CaMgSi₂O₆ (amorphous), reaction Si-O + HF → Si-F + H-O of one molecule with one Si-O bond, at one 1.6 Å bond picked for a low transition state, with the attacked Si bonded to 4 O, and the leaving O to 1 Si and 2 Ca at angles of 94° and 134° to the bond by transition-state theory on r2SCAN+rVV10 (remark: not checked against measurements; a learned potential made the glass; other bonds change too; the search is unsure in glasses with a metal; includes the molecule's move from another atom, where it may react more easily; rough, as the saddle's unstable mode wasn't resolved; the attacked bond doesn't fully break; no tunnelling or back reaction) => log10 of the reaction rate constant k in s⁻¹ at 400 °C, starting from the molecular precursor state beside the bond 8.1, log10 of the reaction rate constant k in s⁻¹ at 900 °C, starting from the molecular precursor state beside the bond 10.1
gaseous Mn(MeCp)(CO)2, name: dicarbonyl(methylcyclopentadienyl)manganese by G0W0@ωB97X-D3(BJ)//ωB97X-D3(BJ) (remark: not checked against measurements; a ground state's spin is unsure) => ionisation energy of occupied level 7, counted from the highest, degenerate levels grouped 9.2 eV, ionisation energy of occupied level 8, counted from the highest, degenerate levels grouped 9.2 eV, ionisation energy of occupied level 9, counted from the highest, degenerate levels grouped 9.8 eV, ionisation energy of occupied level 10, counted from the highest, degenerate levels grouped 12.9 eV, ionisation energy of occupied level 11, counted from the highest, degenerate levels grouped 13.6 eV, ionisation energy of occupied level 12, counted from the highest, degenerate levels grouped 14.0 eV
ZrBr₂* ⟶ ZrBr* + Br* on the Si-terminated ZrSi₂(021) surface (c < a < b) by optB88-vdW//rev-vdW-DF2 (remark: the same calculation in rev-vdW-DF2 missed its lab check) => activation barrier relative to the adsorbed reactant 0.74 eV
near-interface V_Ga, fully strained (pseudomorphic) Al₀.₅Ga₀.₅N on GaN(0001), 4.1 Å into the Al0.5Ga0.5N from interface 1, the Ga face, (0001), of GaN against Al0.5Ga0.5N, at a site bonded to 4 N by HSE06 (remark: one site in one model) => net spin magnetic moment in charge state -3 0.00 μB, R_min(N-N) across the vacancy (charge -3) 3.54 angstrom
Mo₂C in Pbcn, ζ-Fe2N-type structure, axes a < c < b, in tension along [100], other stresses relaxed by RPBE => true axial stress σ_t under 14% tensile strain 22.3 GPa, true axial stress σ_t under 15% tensile strain 22.2 GPa, true axial stress σ_t under 15.3% tensile strain 21.2 GPa, true axial stress σ_t under 15.6% tensile strain 20.6 GPa, true axial stress σ_t under 16.2% tensile strain 20.3 GPa, true axial stress σ_t under 17.5% tensile strain 20.4 GPa
rhombohedral AlLaO₃ in R3̄c, Hf at the Al position, with the pure elements as reservoirs by rev-vdW-DF2 with HSE06 band edges (remark: not checked against measurements) => defect formation energy at mid-gap -0.29 eV, favoured charge state with the Fermi energy at the middle of the band gap 1 e
TiSi₂ in Cmcm, vacancy-mediated migration of Re, on Ti's site, paired with a vacancy of Ti, axes a < c < b by r²SCAN (remark: not checked against measurements; an upper bound; activation energies built on it missed their lab check) => migration energy along [001] 4.95 eV, upper-bound migration barrier for diffusion in the (010) plane 5.43 eV, upper bound on the migration barrier for three-dimensional diffusion 6.80 eV, maximum saddle-point energy of the dopant-moving jumps, with the lowest dopant–vacancy pair as zero 4.30 eV
the reaction Si2H6* + Cl* → SiH3SiH2* + HCl* on Si-terminated NbSi2(10-12) precovered with 9.1 Cl per nm², 1.53 nm² cell by optB88-vdW//rev-vdW-DF2 (remark: the same calculation in rev-vdW-DF2 missed its lab check on clean surfaces' barriers; the layer has a lower arrangement that the search missed; the barrier may be too high, as the path starts above the reactants' lowest state; the surface itself rearranges; the layer rearranges into a higher form than its reference, and a lower one may exist; the search may have missed a lower arrangement of the layer; may include a further rebuilding of the surface; it binds differently on the clean surface) => TS energy shift, covered minus clean surface, gas-referenced 1.80 eV
bare Co(0001), ordered monolayer of the alcohol C10H5F17O (R-OH → RO* + ½ H2, R = 1H,1H,2H,2H-perfluorodecyl), 3.17 molecules per nm², 1 per cell by rev-vdW-DF2 (remark: this kind of calculation missed its lab check; such changes were mostly too negative) => change in work function after coating (Δφ) -0.61 eV
gas-phase activation of CH₄ by Cu(acac) to give the oxidative addition product CuH(acac)(CH₃), acac: acetylacetonate by ωB97M-V//ωB97X-D3(BJ) (remark: this method missed its lab check on transition metals' reaction enthalpies; a species has a lower, rearranged form; a species is a high-lying triplet, not what would really form) => ΔH_r(T = 298 K) 264.2 kJ mol⁻¹, free enthalpy of reaction Δ_rG at 100 °C and 1 bar 299.3 kJ mol⁻¹, free enthalpy of reaction Δ_rG at 200 °C and 1 bar 308.8 kJ mol⁻¹, free enthalpy of reaction Δ_rG at 300 °C and 1 bar 317.8 kJ mol⁻¹, free enthalpy of reaction Δ_rG at 400 °C and 1 bar 326.5 kJ mol⁻¹
B/P co-doped amorphous silica (3 B and 2 P per 14 Si, Si₂₈B₆P₄O₇₅ supercell), reaction P=O + H2 → P(H)-OH of one molecule with one P=O bond, at one 1.46 Å bond picked as typical, with the attacked P bonded to 4 O, and the double bond's O to 1 P by r2SCAN+rVV10 (remark: this method missed its lab check on reaction energies; the glass is a bond-switching model) => Δ_rE relative to the infinitely separated molecule and glass, negative if exoergic 0.60 eV
a-SiO₂ with 2.1 OSiMe3/nm² and 2.1 OH/nm², etch step (*O)3Si(OSi(CH3)3) + HF(g) + HF(g) → (*O)2SiF(OSi(CH3)3) + *OH + HF(g) (HF breaking the Si-O back bond, with a second HF as the proton's relay), at the Si that starts bonded to O at 1.60, O at 1.60, O at 1.66 and O at 1.66 Å, whose 1.66 Å bond breaks, 1.45 nm² cell by r2SCAN+rVV10 (remark: one patch of a glass that a learned potential made; one site of one small amorphous model; the reference surface relaxed to a lower form) => zero-point vibrational energy (ZPVE) correction to the barrier height from the adsorbed state -0.09 eV, ZPE correction to E_TS (referenced to the separated reactants) 0.08 eV, ΔE_ZPE (coadsorption of both molecules, before reaction) 0.17 eV, ZPE(separated products) − ZPE(separated reactants) 0.10 eV
monoclinic HfO2 in P21/c, W on Hf's site next to Y on Hf's site, in its lowest form at each charge by DD-r2SCAN (remark: not checked against measurements) => Ω_rel at q = 0 2.3 Å³
aqueous [Al(C2H4NO2)(H2O)4]²⁺, octahedral, singlet, ligand bound by 1 amine N and 1 carboxyl O; ligand, in any protonation state: glycinate by B3LYP-D4/C-PCM with no outer waters => Al–O coordination distance for the bound carboxyl group 1.842 angstrom, d(Al–N_amine) 2.006 angstrom, shortest Al–OH2 bond length 1.918 angstrom, maximum Al–O(water) bond length 1.934 angstrom
amorphous In-Ga oxide (In:Ga = 1:1), O atom (bonded to 3 In and 1 Ga; 3.24 Å from the defect) at an O vacancy holding one H (charge -1; as H on metal; the missing O was bonded to 2 In and 2 Ga; nearest metals Ga at 1.9 Å, In at 2.1 Å, In at 2.2 Å, Ga at 2.3 Å and Ga at 3.6 Å) by HSE06 on r2SCAN geometries (remark: such values missed their lab check; a learned potential made the glass; metals trap two of the electrons, and in HSE06 such forms are almost never as stable as charge +1) => ¹⁷O quadrupolar coupling constant C_Q -4.07 MHz
dissociation of adsorbed CH₃CH(CH₃)OH into CH₃C(CH₃)OH* and H* on Rh(111) bearing 1.3 hexafluoroacetylacetonate per nm², 1.57 nm² cell, hfac: hexafluoroacetylacetonate by RPBE//rev-vdW-DF2 (remark: any barrier to entering the layer is left out) => TS energy vs. gas-phase reactant 1.07 eV
ZnO (wurtzite), Ca content 8.33% of cation sites, (0001) film at +3% biaxial strain, one quasi-random Zn44Ca4O48 cell, uniform polarization reversal through the layered hexagonal structure by r2SCAN+rVV10 => transition-state cell volume normalised by the number of cation sites 22.76 Å³, c/a ratio at the transition state 1.374, computed energy gap (at the transition state) 1.72 eV
RuSi in Pm3̄m, Cu at the Si position, rich limits set by the pure elements or spontaneous vacancies, ignoring other compounds by optB86b-vdW on r2SCAN geometries (remark: not checked against measurements; may not be converged with the cell's size) => heat of solution of bulk copper at the Ru-rich limit 0.11 eV, heat of solution of bulk copper at the Si-rich limit 0.71 eV
wurtzite Al₀.₈₆Sc₀.₁₄N(0001) capacitor with short-circuited Ni(111) electrodes, 8 cation planes thick, ordered alloy with zigzag chains of the rarer cation, fcc Ni strained to fit the film, abrupt single-domain model, planes counted from the interface that the polarization points away from by r2SCAN+rVV10 (remark: not checked against measurements) => out-of-plane polar cation–anion displacement δ_z in cation plane 7 0.56 angstrom, out-of-plane polar cation–anion displacement δ_z in cation plane 8 0.61 angstrom
F interstitial in amorphous In-Ga-O (In:Ga = 1:5), mean over sites by r²SCAN (remark: a learned potential made the glass; not checked against measurements; a lower hop is often missed; one hop doesn't show how mobile it is) => minimum hopping barrier E_b of F in charge state -1 0.92 eV
Si₄₀C₄₄H₆₀ model of a-SiC:H at 42 at% H, reaction Si-CH3 + H2S → Si-SH + CH4 of one molecule with one Si-CH3 bond, at one 1.85 Å bond picked for a low transition state, with the attacked Si bonded to 4 C, and the leaving C to 3 H and 1 Si at angles of 105°, 111° and 116° to the bond by r2SCAN+rVV10 (remark: this method missed its lab check on reaction energies; the glass is a bond-switching model) => E_products − E_reactants (free molecule and empty glass as reactants, byproduct removed to the gas phase) -0.73 eV
Ti₅Si₃ in P6₃/mcm, vacancy-mediated migration of La, on Ti's site, paired with a vacancy of Ti by PBEsol on r2SCAN geometries (remark: not checked against measurements; an upper bound; activation energies built on it missed their lab check) => migration energy along [001] 2.99 eV, upper bound on the migration barrier for three-dimensional diffusion 4.54 eV, maximum saddle-point energy of the dopant-moving jumps, with the lowest dopant–vacancy pair as zero 0.70 eV
silicon (100) surface in the 2×1 reconstruction with one hydrogen atom bonded to each dimer atom, Sb atom (in Cl2Sb; bonded to 2 Cl, and to Si of the surface) of the adsorbed product of the step Si-H* + SbCl3 → Si-SbCl2* + HCl, coverage 0.85 per nm² by HSE06 ΔSCF on r2SCAN+rVV10 geometries (remark: its lab check passed, but had no case like this; its calibration, in a metal, may not carry over; the product may have lower forms; less sure, as electrons probably drifted into a level that the hole pulls down) => Sb 3d5/2 binding energy (referenced to the vacuum level of the adsorbate-free surface, calibrated to one measured line) 534.70 eV
amorphous ternary oxide containing indium and zinc in a mole ratio of 1 to 3, O atom (bonded to 3 In and 1 Zn; to 3 In and 2 Zn without the defect; 2.93 Å from the defect) at an O vacancy (charge +2; the missing O was bonded to 1 In and 3 Zn; nearest metals Zn at 2.2 Å, Zn at 2.4 Å, Zn at 2.4 Å, In at 2.6 Å and Zn at 3.1 Å) by r²SCAN (remark: such values missed their lab check; a learned potential made the glass) => ¹⁷O quadrupolar coupling constant C_Q -1.52 MHz, electric-field-gradient (EFG) asymmetry η 0.63
P diffusion in the Σ9 symmetric tilt grain boundary of fcc Ir with (221) boundary plane and [11̄0] tilt axis by RPBE (remark: the same calculation in r2SCAN missed its lab check) => substitutional phosphorus energy relative to the most stable phosphorus state there 0.56 eV, energy difference between the substitutional P–vacancy pair on Ir sites and the most stable state of P there 1.36 eV, ΔE of the P interstitial or interstitialcy vs. the most stable P configuration there 0.00 eV
Mn-substituted 2H-MoSe₂ (P63/mmc, 4.17% of Mo replaced, N_Mn = 6.7×10²⁰ cm⁻³), bulk layered crystal, periodic array of neutral dopants, at the undoped r2SCAN+rVV10 lattice, site symmetry mm2, no spin-orbit coupling by LAK on r2SCAN+rVV10 geometries (remark: not checked against measurements; another form is close in energy, and other methods may prefer it) => K→H conduction valley energy at fraction 0.25 relative to the conduction band edge (undoped host) 0.172 eV, change on doping in the energy of the conduction valley at 0.25 of the way from K to H relative to the band edge 0.044 eV, depth of the K valence valley below the VBM, undoped host 0.313 eV
Si dangling bond (backed by three O) with added F near the interface of nitrided SiO2 on Si(110), 6.1 Å into the amorphous SiO2 from interface 1 by HSE06 (remark: one site in one model) => net spin magnetic moment in charge state 0 0.00 μB, d_min of the F atom (bond to Si, q = 0) 1.577 angstrom, q_IAO(F), charge state 0 -0.54 e
*CH₃CH₂CH₂CH₃ → *CH₃CH₂CH₂CH₂ + *H on Ni₂Al₃(101̄1) (Al-terminated) by harmonic transition-state theory on r2SCAN+rVV10//rev-vdW-DF2 (remark: the same calculation in rev-vdW-DF2 missed its lab check on barriers) => log10 k_fwd (s⁻¹) at 200 °C 0.5, log10 k_fwd (s⁻¹) at 300 °C 2.5, log10 k_fwd (s⁻¹) at 400 °C 3.9, log10 of the reverse reaction rate per site in s⁻¹ at unit coverages and 300 °C -1.4, log10 of the probability of reaction per surface impingement from the gas at 300 °C -9.5
hexagonal GaN, pair made of Mn at the Ga position and Li at the Ga position, charge -2, spin 2, about Cs symmetry, nucleus: Ga with 4 N at 1.89 to 1.97 Å, 3.13 Å from the atom with the most spin, mean of 2 alike by HSE06 (remark: the isotropic part lacks core polarization) => isotropic hf interaction constant a of ⁶⁹Ga 10.7 MHz, dipolar hyperfine coupling T(⁶⁹Ga) (A∥ = A_iso + 2T) 0.76 MHz
reactant complex of the gas-phase insertion SiH(N(CH3)2)3 + GeH2 → CH3N(CH3)Si(GeH3)(N(CH3)2)N(CH3)CH3, singlet by ωB97X-D3(BJ) => entropy relative to the separated reactants at 298 K and 1 bar -177.8 J/(mol K), N–Ge distance for the extra bond between the two reactants 2.15 angstrom, bond order (Mayer) of the additional N···Ge bonding interaction between the reactants 0.47, net charge of the first reactant fragment from Hirshfeld population analysis 0.25 e
SiHF* dissociation to SiH* and F* on NiSi(010) with mixed Ni/Si termination (indexed with b < a < c) by rev-vdW-DF2 (remark: this method missed its lab check; the barrier may be far too high, as the top wasn't joined to the reactant; no saddle, as the path falls straight to the products) => barrier along the proposed path, relative to the adsorbed reactant 0.42 eV
amorphous In-Zn oxide (In:Zn = 1:2), In atom (bonded to 6 O; 3.56 Å from the defect) at an O vacancy holding one H (charge -1; as H on metal; the missing O was bonded to 4 Zn; nearest metals Zn at 1.8 Å, Zn at 1.8 Å, Zn at 2.0 Å, Zn at 2.1 Å and Zn at 2.9 Å) by HSE06 on r2SCAN geometries (remark: such values missed their lab check, which had only other elements; a learned potential made the glass; it may ionize in a larger cell; metals trap two of the electrons, and in HSE06 such forms are almost never as stable as charge +1) => ¹¹⁵In C_Q 233 MHz